DFT results

La3Tl4Sn2 (C2/m) was studied in SCAN+rVV10 (remark: doubtful: it includes the strain energy of another functional's geometry), where its ΔE_f equals -0.69 eV atom⁻¹. Within MACE-MPA-0 (machine-learned potential), Fe2Au6Ni (C2/m, #12) is found to have a ΔE_f of 0.11 eV atom⁻¹. Ga2In3N5 (C2/m) was studied in SevenNet-l3i5 (machine-learned potential), where its ΔE_f equals 0.21 eV atom⁻¹. Within vdW-DF2, TlPtPO6 (P312) (remark: doubtful: it includes the strain energy of another functional's geometry) is found to have a ΔE_f of -1.03 eV atom⁻¹. ZrFe2Ge (Fm-3m, #225) was studied in HSE06, where its ΔE_f equals 0.06 eV atom⁻¹. perovskite-type Mn4C (Pm-3m) was studied in PBEsol (remark: doubtful), where its ΔE_f equals -0.05 eV atom⁻¹. Zn3InFeO6 (R3m) was studied in LDA (remark: doubtful: it includes the strain energy of another functional's geometry), where its ΔE_f equals -1.71 eV atom⁻¹. La3Al15Si5O37 (Cc, #9) was studied in LDA (remark: doubtful: it includes the strain energy of another functional's geometry), where its ΔE_f equals -3.33 eV atom⁻¹. Ti4RuRh (P4/mmm, #123) was studied in HSE06 (remark: doubtful: it includes the strain energy of another functional's geometry), where its ΔE_f equals -0.71 eV atom⁻¹. Within rev-vdW-DF2, TeAsCl (C2/m, #12) is found to have a ΔE_f of -0.37 eV atom⁻¹. MoW2Ge (Ama2) was studied in LDA (remark: doubtful: it includes the strain energy of another functional's geometry), where its ΔE_f equals 0.01 eV atom⁻¹. Within PBEsol, AuIn8 (I4/mmm, #139) is found to have a ΔE_f of -0.02 eV atom⁻¹. Ti4CoCu8Al3 (P4/mmm, #123) was studied in PBEsol, where its ΔE_f equals -0.13 eV atom⁻¹. Nb4CrMn3 (P4/mmm, #123) was studied in rMS-RPBEl (remark: doubtful: it includes the strain energy of another functional's geometry), where its ΔE_f equals -0.09 eV atom⁻¹. Within PBEsol, Cd6SnSSe6 (R3m) is found to have a ΔE_f of -0.49 eV atom⁻¹. Pt3Fe4 (R3, #146) was studied in PET-OMat-S (machine-learned potential), where its ΔE_f equals -0.14 eV atom⁻¹.